## SnGaPt2Ca (P4/nmm)
HSE results
computed energy band gap: 0.00 eV